DFT results

Within BEEF-vdW, monoclinic Hf5MoC4N2 (C2/m) (in the Hf5ZrC4N2 lattice) is found to have a calculated bandgap energy of 0.0 eV.
Measurements on unstrained Bi2Te3 (rhombohedral) find a band gap of 0.15 eV (approximate). Bi2Te3 (P-3m1) (-2% biaxial strain in the (0001) plane) was studied in PBE0, where its calculated bandgap energy equals 1.8 eV.
Within HSE06@PBE, phase III sodium sulphate is found to have a calculated bandgap energy of 7.0 eV.
cubic potassium manganese chloride (biaxially strained by -2% in the (111) plane) was studied in HISS, where its calculated bandgap energy equals 6.3 eV.
alpha-magnesium sesquicarbide (biaxially strained by +1% in the (001) plane) was studied in rSCAN, where its calculated bandgap energy equals 1.9 eV.
Within HSEsol, V2NbCo3 (P4/mmm) (remark: doubtful: it relaxed to a cell whose proportions differ from the given one's by over 8%) is found to have a calculated bandgap energy of 0.0 eV.
rhombohedral Mo2RuCo3 (R-3m) was studied in WC, where its calculated bandgap energy equals 0.0 eV.
PbSiN2 (I-42d) (on the lattice of CaSiN2) was studied in SCAN+rVV10, where its calculated bandgap energy equals 0.6 eV.
monoclinic Ca5B3O9F (Cm) was studied in HSE06, where its calculated bandgap energy equals 6.0 eV.
Within SCAN0, trigonal Mg3Zn3S2Se4 (P3m1) is found to have a calculated bandgap energy of 3.9 eV.
trigonal TaNbVN3 (P3m1) (biaxially strained by +1.5% in the (0001) plane) was studied in PBEsol+DMFT, where its calculated bandgap energy equals 0.0 eV.
Within LDA, SrBi2S4 (Cmcm) is found to have a calculated bandgap energy of 0.9 eV.
As measured, BaTiO3 (P4mm) has a band gap of 3.3 eV (n-type). Within HSE06, tetragonal BTO (P4mm) is found to have a calculated bandgap energy of 3.4 eV.
Within LDA, rhombohedral Mn6Si (R-3m) is found to have a calculated bandgap energy of 0.0 eV.
triclinic C28H18N6 (P-1) (under an applied pressure of 1.5 GPa) was studied in ωB97X (remark: doubtful), where its calculated bandgap energy equals 4.7 eV.
trigonal Ti2W2Cu3 (P3m1) was studied in PBEsol, where its calculated bandgap energy equals 0.0 eV.
Experiment gives CsSnS3 (P-1) a band gap of 2.44 eV (triclinic). CsSnS3 (P-1) was studied in PBE0, where its calculated bandgap energy equals 3.5 eV.
Within PBEsol+SOC, orthorhombic PbSn2Se3 (Immm) is found to have a calculated bandgap energy of 0.2 eV.
trigonal Nb2ZrSeTe5 (P3m1) (+2.4% equibiaxial strain in (0001), other strain components zero) was studied in HSE06+D3(BJ), where its calculated bandgap energy equals 0.0 eV.
tetragonal Ti5Se4 (I4/m) was studied in HSE12, where its calculated bandgap energy equals 0.0 eV.
Within HISS, tetragonal Zr4TaC5 (I4/m) is found to have a calculated bandgap energy of 0.0 eV.
Measurements on unstrained S (Fddd) find a band gap of 2.5 eV. Within HSE06+D3, monoclinic sulfur (P21/c) (-3.6% [001] uniaxial strain) (remark: doubtful: the k-points may have missed a band edge, or a crossing of bands) is found to have a calculated bandgap energy of 3.5 eV.
Within rev-vdW-DF2, monoclinic W2VS3Se3 (Cm) (biaxially strained by -3% in the (100) plane) is found to have a calculated bandgap energy of 0.0 eV.
Mg4Sb2N (I4/mmm) was studied in HSE03, where its calculated bandgap energy equals 0.0 eV.
Within HSE06, rhombohedral calcium hexafluorotitanate (R-3) is found to have a calculated bandgap energy of 7.1 eV.
Within HSE06, orthorhombic SrPdSi2 (Cmcm) is found to have a calculated bandgap energy of 0.0 eV.
hexagonal MgZrAu (P-62m) was studied in HSE06, where its calculated bandgap energy equals 0.0 eV.
Measurements on unstrained V3B2 (P4/mbm) find a band gap of 0 eV (metallic, no gap). Within vdW-DF-cx, tetragonal V3B2 (P4/mbm) (biaxially strained by +0.8% in the (001) plane) is found to have a calculated bandgap energy of 0.0 eV.
Within HSE06, Sn2MnSe3S3 (Cm) is found to have a calculated bandgap energy of 0.3 eV.
Within HSE06+D3(BJ), monoclinic C6H22N2O6P2 (P21/c) is found to have a calculated bandgap energy of 8.2 eV.
Within DD-r2SCANH, triclinic C18H12N4 (P-1) is found to have a calculated bandgap energy of 3.2 eV.
Within SCAN0, trigonal In2ZrCl6 (P-31m) is found to have a calculated bandgap energy of 4.0 eV.